DFT results

LiLa2FeO6 (lithium lanthanum iron oxide) (Pmna) by r²SCAN+U → net moment 0.00 μB per atom
Hf10RuSb5 (hafnium ruthenium antimonide) (I422) by r2SCAN meta-GGA → volume 21.0 Å³ per atom